{"formula": "diamond cubic Si", "sg": "Fd-3m", "case": "interstitial vanadium (V, which isn't a vacancy), charge 0, spin 5/2, about Td symmetry, nucleus: Si with 4 Si at 2.36 Å, 6.09 Å from the atom with the most spin, mean of 24 alike", "xc": "HSE06", "remark": "the ground state is unsure; the isotropic part lacks core polarization", "isotropic ²⁹Si hyperfine coupling a [MHz]": -2.08, "axial ²⁹Si hyperfine coupling b (A∥ = a + 2b) [MHz]": -0.14}